| formula | symmetry | functional | result |
|---|---|---|---|
| BLa2Pt6Si | I4mm | DFT-r2SCAN | lanthanum electric field gradient (EFG) asymmetry parameter 0.23; highest nuclear quadrupole resonance frequency of lanthanum 1.66 MHz |
| Y2Ni2Pt5Zn | P4/mbm | DFT-r2SCAN | nickel electric field gradient (EFG) asymmetry parameter 0.06 |
| Ir2NiRh | C2/m | DFT-r2SCAN | nickel electric field gradient (EFG) asymmetry parameter 0.49; EFG tensor eigenvalue Vzz for Rh 2.94 ×10²¹ V/m² |
| FePtRh2 | Pmm2 | DFT-r2SCAN | iron electric field gradient (EFG) asymmetry parameter 0.66; EFG tensor eigenvalue Vzz for Pt 1.32 ×10²¹ V/m²; platinum electric field gradient (EFG) asymmetry parameter 0.83 |